First-principles data

orthorhombic Ti₃MoCN₃ (space group #25)
functional: TM
calculated band-gap energy: 0.0 eV

orthorhombic Ga₂BiSbS₈ (space group #65)
functional: HSE
electronic DOS in a window of about ±0.4 eV centered on the Fermi energy: 0.163 states/eV per atom

rhombohedral intermetallic AgAl₄ (space group #166)
functional: LDA
remark: without LO-TO splitting
highest Γ-point phonon frequency: 333 1/cm

rhombohedral intermetallic AgSn₃ (space group #166)
functional: HSE
electronic DOS in a window of about ±0.2 eV centered on the Fermi energy: 0.462 states/eV per atom
Fermi velocity averaged over the Fermi surface: 11.01 10⁵ m/s

wurtzite beryllium selenide
functional: rev-vdW-DF2
calculated band-gap energy: 3.3 eV
measured: BeSe (adamantine, F-43m): band gap 4.3 eV (300 K)

orthorhombic MgCd₂SSe₂ (space group #71)
functional: r²SCAN
calculated band-gap energy: 0.7 eV

orthorhombic intermetallic NiCu₂Al₃ (space group #65), same cell size and shape as PtCu₂Al₃
functional: HSE
electronic DOS in a window of about ±0.2 eV centered on the Fermi energy: 0.175 states/eV per atom

Mg2Ge2PBi3 (space group C2)
functional: GGA-PBEsol
ΔHf: 0.0 eV/atom